## SrMg4 (I4/mmm)
r2SCAN results
photon-energy span of the hyperbolic band: 0.00 eV
C*: 2
lightness L*: 88
redness (a*): -1
b* (yellowness/blueness): -2
minimum ħω_p over polarizations: 6.21 eV

## antiperovskite SrPt3P
r2SCAN+rVV10 results
photon-energy span of the hyperbolic band: 0.00 eV
C*: 3
lightness L*: 79
redness (a*): -3
b* (yellowness/blueness): 2
minimum ħω_p over polarizations: 3.46 eV

## YBC (Cmcm)
r2SCAN results
photon-energy span of the hyperbolic band: 0.00 eV
C*: 11
lightness L*: 73
redness (a*): -5
b* (yellowness/blueness): 10
minimum ħω_p over polarizations: 3.33 eV

## Pt2AgGa (I4/mcm)
r2SCAN results
photon-energy span of the hyperbolic band: 0.00 eV
C*: 4
lightness L*: 80
redness (a*): 3
b* (yellowness/blueness): 3
minimum ħω_p over polarizations: 2.85 eV

## ScZrSi4 (Amm2, No. 38)
r2SCAN results
photon-energy span of the hyperbolic band: 0.00 eV
C*: 4
lightness L*: 79
redness (a*): 0.00
b* (yellowness/blueness): 4
minimum ħω_p over polarizations: 2.81 eV

## BaMgSi (P4/nmm, No. 129)
r2SCAN results
photon-energy span of the hyperbolic band: 0.00 eV
C*: 3
lightness L*: 76
redness (a*): -2
b* (yellowness/blueness): 3
planar-surface α_s: 56 %

## Mg2Ag2Al (I4mm)
r2SCAN results
photon-energy span of the hyperbolic band: 0.00 eV
C*: 2
lightness L*: 89
redness (a*): 1
b* (yellowness/blueness): -1
minimum ħω_p over polarizations: 6.27 eV

## Pb5Zn8S8 (P3m1, No. 156)
r2SCAN results
photon-energy span of the hyperbolic band: 0.21 eV
C*: 5
lightness L*: 72
redness (a*): 1
b* (yellowness/blueness): 5
minimum ħω_p over polarizations: 0.00 eV

## CaPdGa (Pnma)
r2SCAN results
photon-energy span of the hyperbolic band: 0.00 eV
C*: 8
lightness L*: 80
redness (a*): 4
b* (yellowness/blueness): 7
minimum ħω_p over polarizations: 3.29 eV

## trigonal barium disilicide (P-3m1, No. 164)
r2SCAN+rVV10 results
photon-energy span of the hyperbolic band: 0.00 eV
C*: 1
lightness L*: 70
redness (a*): 1
b* (yellowness/blueness): 0.00
minimum ħω_p over polarizations: 3.04 eV

## Chevrel phase InMo6Se8 (R-3, No. 148)
r2SCAN results
photon-energy span of the hyperbolic band: 0.00 eV
C*: 2
lightness L*: 70
redness (a*): 2
b* (yellowness/blueness): 0.00
minimum ħω_p over polarizations: 1.38 eV

## ZrCuGe (Pnma, No. 62)
r2SCAN results
photon-energy span of the hyperbolic band: 0.00 eV
C*: 3
lightness L*: 75
redness (a*): 0.00
b* (yellowness/blueness): 3
minimum ħω_p over polarizations: 2.69 eV

## MgZn7 (P-6m2, No. 187)
r2SCAN results
photon-energy span of the hyperbolic band: 0.00 eV
C*: 1
lightness L*: 94
redness (a*): 0.00
b* (yellowness/blueness): -1
minimum ħω_p over polarizations: 7.07 eV

## Na5BaHg2 (P4/mmm)
r2SCAN+rVV10 results
photon-energy span of the hyperbolic band: 0.00 eV
C*: 5
lightness L*: 92
redness (a*): 0.00
b* (yellowness/blueness): 5
minimum ħω_p over polarizations: 3.82 eV

## B2 TiPt (Pm-3m)
r2SCAN results
photon-energy span of the hyperbolic band: 0.00 eV
C*: 12
lightness L*: 64
redness (a*): 12
b* (yellowness/blueness): 0.00
minimum ħω_p over polarizations: 6.28 eV

## CaPt3P (P4/nmm, No. 129)
r2SCAN+rVV10 results
photon-energy span of the hyperbolic band: 0.00 eV
C*: 1
lightness L*: 80
redness (a*): 1
b* (yellowness/blueness): 0.00
minimum ħω_p over polarizations: 3.40 eV

## Li2Pt2Sn (P3m1, No. 156)
r2SCAN results
photon-energy span of the hyperbolic band: 0.00 eV
C*: 6
lightness L*: 84
redness (a*): -1
b* (yellowness/blueness): 6
minimum ħω_p over polarizations: 4.84 eV

## Mg2PtSb (F-43m, No. 216)
r2SCAN results
photon-energy span of the hyperbolic band: 0.00 eV
C*: 4
lightness L*: 80
redness (a*): 4
b* (yellowness/blueness): -1
minimum ħω_p over polarizations: 5.47 eV

## ZnZrTe (P4/nmm, No. 129)
r2SCAN+rVV10 results
photon-energy span of the hyperbolic band: 0.00 eV
C*: 6
lightness L*: 69
redness (a*): 5
b* (yellowness/blueness): -2
minimum ħω_p over polarizations: 3.03 eV

## YPtGe (Pnma, No. 62)
r2SCAN results
photon-energy span of the hyperbolic band: 0.00 eV
C*: 5
lightness L*: 71
redness (a*): -1
b* (yellowness/blueness): 5
minimum ħω_p over polarizations: 3.62 eV

## BeAs9 (P3m1, No. 156)
r2SCAN results
photon-energy span of the hyperbolic band: 0.00 eV
C*: 2
lightness L*: 72
redness (a*): -1
b* (yellowness/blueness): -2
minimum ħω_p over polarizations: 1.51 eV

## ThHg6 (P4/mmm, No. 123)
r2SCAN results
photon-energy span of the hyperbolic band: 0.00 eV
C*: 8
lightness L*: 79
redness (a*): 5
b* (yellowness/blueness): 6
minimum ħω_p over polarizations: 4.77 eV

## NiAs-type ZrTe (P63/mmc)
r2SCAN+D4 results
photon-energy span of the hyperbolic band: 0.00 eV
C*: 3
lightness L*: 76
redness (a*): 0.00
b* (yellowness/blueness): 3
minimum ħω_p over polarizations: 2.75 eV

## TaSeS (P3m1, No. 156)
r2SCAN results
photon-energy span of the hyperbolic band: 0.24 eV
C*: 25
lightness L*: 69
redness (a*): 5
b* (yellowness/blueness): 25
minimum ħω_p over polarizations: 2.32 eV

## MgCdIn (P4mm, No. 99)
r2SCAN results
photon-energy span of the hyperbolic band: 0.00 eV
C*: 1
lightness L*: 96
redness (a*): 0.00
b* (yellowness/blueness): 1
minimum ħω_p over polarizations: 7.10 eV

## CaPtAs (P-6m2, No. 187)
r2SCAN results
photon-energy span of the hyperbolic band: 0.22 eV
C*: 11
lightness L*: 72
redness (a*): 4
b* (yellowness/blueness): 10
minimum ħω_p over polarizations: 3.17 eV

## Nb2CS2 (R-3m, No. 166)
r2SCAN results
photon-energy span of the hyperbolic band: 0.00 eV
C*: 5
lightness L*: 70
redness (a*): 3
b* (yellowness/blueness): 3
minimum ħω_p over polarizations: 2.05 eV

## barium hexaboride (Pm-3m, No. 221)
r2SCAN results
photon-energy span of the hyperbolic band: 0.00 eV
C*: 1
lightness L*: 63
redness (a*): 0.00
b* (yellowness/blueness): 1
planar-surface α_s: 71 %

## Mg2PdIn2 (P4/mmm, No. 123)
r2SCAN+rVV10 results
photon-energy span of the hyperbolic band: 0.00 eV
C*: 4
lightness L*: 93
redness (a*): -1
b* (yellowness/blueness): 4
minimum ħω_p over polarizations: 5.71 eV

## ScSn3 (Cmcm)
r2SCAN results
photon-energy span of the hyperbolic band: 0.00 eV
C*: 4
lightness L*: 85
redness (a*): 2
b* (yellowness/blueness): 3
minimum ħω_p over polarizations: 3.47 eV

## Mg2GaN (P63/mmc, No. 194)
r2SCAN+rVV10 results
photon-energy span of the hyperbolic band: 1.53 eV
C*: 5
lightness L*: 82
redness (a*): 1
b* (yellowness/blueness): 5
minimum ħω_p over polarizations: 2.77 eV

## CaMgGa (Pnma, No. 62)
r2SCAN results
photon-energy span of the hyperbolic band: 0.00 eV
C*: 5
lightness L*: 83
redness (a*): 2
b* (yellowness/blueness): 4
minimum ħω_p over polarizations: 3.11 eV